Q: What does r2SCAN+rVV10 give for Rb2TeCl4 (I4/mmm)?
A: The rigidity modulus is 8 GPa and the modulus of elasticity is 21 GPa.

Task: estimate the r2SCAN result for TlNi3S4 (Fmm2) (remark: the magnetic order is undecided).
Answer: magnetization M 0.12 μ_B/atom

Q: What does r2SCAN give for La4Ti3O12 (P-3)?
A: The calculated density is 6.18 g/cm³, the energy relative to competing phases is 41 meV per atom and the atomisation energy per atom is 6.98 eV per atom.

Q: What does HSE06 give for 3R-molybdenum(IV) sulfide (R3m, rhombohedral)?
A: The theoretical direct band gap is 2.14 eV.

Q: What does r2SCAN give for Ni3InC (Pm-3m)?
A: The rigidity modulus is 74 GPa and the modulus of elasticity is 197 GPa.

Q: What does r2SCAN give for rhombohedral La2PS (R-3m, rhombohedral)?
A: The V/N is 26.8 A^3/atom.

Task: estimate the r2SCAN+U result for orthorhombic FeTi11O24 (Immm, orthorhombic).
Answer: V/N 10.4 A^3/atom

Q: What does r2SCAN give for the (211) surface of ZrTaRu2 (Fm-3m)?
A: The E_surf is 2.24 J/m2.